Simulation summary

SrMgSi2P4 (I-4, no. 82); r²SCAN; bulk modulus: 61 GPa